Calculated properties

r²SCAN gives TiTa5Nb4 (C2/m) an interband ε2 (0.5 eV) of 105, an interband ε2 (0.75 eV) of 30, an interband ε2 (1 eV) of 17, an interband ε2 (1.25 eV) of 14, an interband ε2 (1.5 eV) of 11 and an interband ε2 (2 eV) of 9.5.
r²SCAN predicts that uranium dodecaboride (Fm-3m, #225) has an interband ε2 (3 eV) of 17 and an interband ε2 (5 eV) of 5.7.